Computed values

Formula  Case  Method  Remark  Result
SiO2(101) surface (α-cristobalite) bearing 4.9 OH/nm² as single silanols  reaction In-O-H* + Hf(NMe2)4 → In-O-Hf(NMe2)3* + HNMe2 (next cycle's ligand exchange; following O-H* + InMe3 → O-InMe2* + CH4 and then O-InMe2* + H2O → O-InMe(OH)* + CH4 and then O-InMe(OH)* + H2O → O-In(OH)2* + CH4; the grafted In is bonded to one O and one OH of the surface), 1.63 nm² cell  r²SCAN+rVV10  -  d(H–N) at the TS (bond formed) 1.50 Å; d(Hf–O) at the TS (bond formed) 2.11 Å; d(O–H) at the TS (bond cleaved) 1.10 Å; d(Hf–N) at the TS (bond cleaved) 2.18 Å; lower bound on the size of the imaginary frequency along the reaction coordinate at the TS 550 cm⁻¹
(0001) surface of β-Si3N4 covered by 6.0 NH2 and 6.0 NH per nm²  reaction N-SiH2(NEt2)* + NH3 → N-SiH2(NH2)* + HNEt2 (co-reactant's ligand exchange; following N-H* + SiH2(NEt2)2 → N-SiH2(NEt2)* + HNEt2; the grafted Si is bonded to one NH of the surface), 1.50 nm² cell  r²SCAN+rVV10  -  d(H–N) at the TS (bond formed) 1.42 Å; d(Si–N) at the TS (bond formed) 1.88 Å; d(N–H) at the TS (bond cleaved) 1.20 Å; d(Si–N) at the TS (bond cleaved) 2.08 Å; lower bound on the size of the imaginary frequency along the reaction coordinate at the TS 1068 cm⁻¹
bare TiN(100)  reaction EtOH → C2H5O* + H* (by C-H scission, with the H going to the surface's N; EtOH = ethanol), 1.16 nm² cell  r²SCAN+rVV10  -  dTS(H–N) of the bond formed in the reaction 1.22 Å; dTS(C–H) of the bond cleaved in the reaction 1.55 Å; lower bound for the imaginary normal-mode frequency of the first-order saddle point 1048 cm⁻¹
Mo(110), with half a layer of O in threefold hollows (2×1)  reaction NH3 → NH2* + H* (dissociative adsorption), 1.12 nm² cell  r²SCAN+rVV10  -  d(H–N) at the TS (bond cleaved) 1.45 Å; lower bound on the size of the imaginary frequency along the reaction coordinate at the TS 1104 cm⁻¹
AlN(10-10), with one NH2 on each top Al and one H on each top N  reaction N-H* + Hf(NEtMe)4 → N-Hf(NEtMe)3* + HNEtMe (first ligand exchange), 0.93 nm² cell  r²SCAN+rVV10  crowded by its periodic images  d(H–N) at the TS (bond formed) 1.31 Å; d(Hf–N) at the TS (bond formed) 2.37 Å; d(N–H) at the TS (bond cleaved) 1.32 Å; d(Hf–N) at the TS (bond cleaved) 2.24 Å; lower bound on the size of the imaginary frequency along the reaction coordinate at the TS 1267 cm⁻¹
hydroxylated monoclinic HfO2(001) surface with a bridging OH density of 7.6 nm⁻²  reaction O-H* + (O)2Hf(NEtMe)2* → (O)3Hf(NEtMe)* + HNEtMe (later ligand exchange; following O-H* + Hf(NEtMe)4 → O-Hf(NEtMe)3* + HNEtMe and then O-H* + O-Hf(NEtMe)3* → (O)2Hf(NEtMe)2* + HNEtMe; the grafted Hf is bonded to three O of the surface), 1.06 nm² cell  r²SCAN+rVV10  -  d(H–N) at the TS (bond formed) 1.51 Å; d(Hf–O) at the TS (bond formed) 2.12 Å; d(O–H) at the TS (bond cleaved) 1.10 Å; R(Hf-N) in the transition-state geometry, shorter of the two bonds broken 2.21 Å; TS bond length of the longer of the two Hf–N bonds that are cleaved 4.45 Å; lower bound on the size of the imaginary frequency along the reaction coordinate at the TS 572 cm⁻¹
hydroxylated β-Ga2O3(010), with 5.8 terminal OH and 5.8 bridging OH per nm²  reaction O-H* + Hf(NEtMe)4 → O-Hf(NEtMe)3* + HNEtMe (first ligand exchange), 1.37 nm² cell  r²SCAN+rVV10  -  d(H–N) at the TS (bond formed) 1.44 Å; d(Hf–O) at the TS (bond formed) 2.31 Å; d(O–H) at the TS (bond cleaved) 1.12 Å; d(Hf–N) at the TS (bond cleaved) 2.20 Å; lower bound on the size of the imaginary frequency along the reaction coordinate at the TS 609 cm⁻¹
hydroxyl-terminated α-Al2O3(0001), 15.3 bridging OH per nm²  reaction O-H* + W(NtBu)2(NMe2)2 → O-W(NtBu)2(NMe2)* + HNMe2 (first ligand exchange), 1.37 nm² cell  r²SCAN+rVV10  -  d(H–N) at the TS (bond formed) 1.28 Å; d(W–O) at the TS (bond formed) 2.19 Å; d(O–H) at the TS (bond cleaved) 1.20 Å; d(W–N) at the TS (bond cleaved) 2.17 Å; lower bound on the size of the imaginary frequency along the reaction coordinate at the TS 593 cm⁻¹
amorphous Si2N2O functionalized with NH2 at 1.7/nm², OH at 3.4/nm² and NH at 3.4/nm²  reaction GeH4 → GeH3* + H* (with the H going to the surface's N or O, opening one of the surface's Si-N bonds), 1.18 nm² cell  r²SCAN+rVV10  an unconfirmed saddle; one patch of a glass that a learned potential made; the slab has a lower form  dTS(H–N) of the bond formed in the reaction 1.04 Å; dTS(Ge–Si) of the bond formed in the reaction 3.47 Å; dTS(Ge–H) of the bond cleaved in the reaction 2.55 Å; dTS(N–Si) of the bond cleaved in the reaction 1.87 Å; lower bound for the imaginary normal-mode frequency of the first-order saddle point 46 cm⁻¹
clean Rh(111)  reaction NMe2* + H* → HNMe2 (ligand's removal by adsorbed hydrogen; following HNMe2 → NMe2* + H*), 0.99 nm² cell  r²SCAN+rVV10  r2SCAN+rVV10's magnetism here may be an artefact  d(H–N) at the TS (bond formed) 1.64 Å; TS bond length r(H–Rh), shortest of 3 bonds broken in the reaction 1.89 Å; length of the longest of 3 scissile H–Rh bonds in the TS geometry 2.12 Å; R(N-Rh) in the transition-state geometry, shorter of the two bonds broken 2.01 Å; TS bond length of the longer of the two N–Rh bonds that are cleaved 3.66 Å; lower bound on the size of the imaginary frequency along the reaction coordinate at the TS 1029 cm⁻¹
amorphous Ta2O5 with 4.7×10¹⁴ OH/cm²  reaction O-H* + SiMe3(NMe2) → O-SiMe3* + HNMe2 (SiMe3(NMe2) = (dimethylamino)trimethylsilane), 1.27 nm² cell  r²SCAN+rVV10  one patch of a glass that a learned potential made; the slab has a lower form  dTS(H–N) of the bond formed in the reaction 1.02 Å; dTS(Si–O) of the bond formed in the reaction 1.85 Å; dTS(O–H) of the bond cleaved in the reaction 2.23 Å; dTS(Si–N) of the bond cleaved in the reaction 2.14 Å; lower bound for the imaginary normal-mode frequency of the first-order saddle point 78 cm⁻¹
Mo native oxide, modeled as a-MoO3 with 4.1 OH/nm²  reaction O-H* + Mo(NtBu)2(NMe2)2 → O-Mo(NtBu)(NHtBu)(NMe2)2* (Mo(NtBu)2(NMe2)2 = bis(tert-butylimido)bis(dimethylamido)molybdenum), 1.46 nm² cell  r²SCAN+rVV10  one patch of a glass that a learned potential made  dTS(H–N) of the bond formed in the reaction 1.28 Å; dTS(Mo–O) of the bond formed in the reaction 2.06 Å; dTS(O–H) of the bond cleaved in the reaction 1.22 Å; lower bound for the imaginary normal-mode frequency of the first-order saddle point 946 cm⁻¹
clean Ir(111)  reaction NH3 → NH2* + H* (dissociative adsorption), 1.02 nm² cell  r²SCAN+rVV10  -  d(H–N) at the TS (bond cleaved) 1.67 Å; lower bound on the size of the imaginary frequency along the reaction coordinate at the TS 823 cm⁻¹
a-InGaZnO4 surface, OH coverage 6.9 nm⁻²  reaction O-H* + SiH3(NiPr2) → O-SiH3* + HNiPr2 (first ligand exchange), 1.16 nm² cell  r²SCAN+rVV10  one patch of a glass that a learned potential made  d(H–N) at the TS (bond formed) 1.06 Å; d(Si–O) at the TS (bond formed) 2.74 Å; d(O–H) at the TS (bond cleaved) 1.67 Å; d(Si–N) at the TS (bond cleaved) 1.84 Å; lower bound on the size of the imaginary frequency along the reaction coordinate at the TS 72 cm⁻¹
hydroxylated anatase TiO2(001), with 4.7 terminal OH per nm²  reaction O-H* + SiMe3(NMe2) → O-SiMe3* + HNMe2 (first ligand exchange), 1.28 nm² cell  r²SCAN+rVV10  the saddle covers only a later part of the step  d(H–N) at the TS (bond formed) 1.02 Å; d(Si–O) at the TS (bond formed) 1.95 Å; d(O–H) at the TS (bond cleaved) 2.74 Å; d(Si–N) at the TS (bond cleaved) 2.10 Å; lower bound on the size of the imaginary frequency along the reaction coordinate at the TS 84 cm⁻¹
hydroxylated monoclinic ZrO2(001), with 7.5 bridging OH per nm²  reaction O-H* + Zr(NEtMe)4 → O-Zr(NEtMe)3* + HNEtMe (first ligand exchange), 1.07 nm² cell  r²SCAN+rVV10  crowded by its periodic images  d(H–N) at the TS (bond formed) 1.39 Å; d(Zr–O) at the TS (bond formed) 2.17 Å; d(O–H) at the TS (bond cleaved) 1.14 Å; d(Zr–N) at the TS (bond cleaved) 2.23 Å; lower bound on the size of the imaginary frequency along the reaction coordinate at the TS 448 cm⁻¹
Cu2O(100) with 5.6 bridging OH per nm² (a model of copper's native oxide)  reaction O-H* + Ta(NMe2)5 → O-Ta(NMe2)4* + HNMe2 (Ta(NMe2)5 = pentakis(dimethylamido)tantalum), 1.43 nm² cell  r²SCAN+rVV10  -  dTS(H–N) of the bond formed in the reaction 1.44 Å; dTS(Ta–O) of the bond formed in the reaction 2.41 Å; dTS(O–H) of the bond cleaved in the reaction 1.13 Å; dTS(Ta–N) of the bond cleaved in the reaction 2.21 Å; lower bound for the imaginary normal-mode frequency of the first-order saddle point 591 cm⁻¹; ZPE correction to the transition-state energy, relative to the separated reactants -0.04 eV